PBEsol on rescaled r²SCAN geometries gives a freestanding 0.85-nm-diameter nanowire oriented along the [100] direction of CoSi$_2$ (space group Fm-3m, #225) (24-atom Co$_8$Si$_{16}$ repeat unit, axial transport at 300 K) (remark: not checked against measurements; functionals differ widely on its moments) a ballistic conductance G$_b$ with E$_F$ shifted by -0.2 eV of 5.16 G₀, a ballistic conductance G$_b$ with E$_F$ shifted by -0.1 eV of 2.87 G₀, a ballistic conductance G$_b$ with E$_F$ shifted by +0.1 eV of 2.45 G₀ and a ballistic conductance G$_b$ with E$_F$ shifted by +0.2 eV of 2.80 G₀.